Simulation summary

Y2H2TeSe3 (#6) / r2SCAN+D3(BJ) / me* 0.76 m0
ZrSn2S3Se3 (#146) / rVV10 (remark: doubtful) / me* 0.59 m0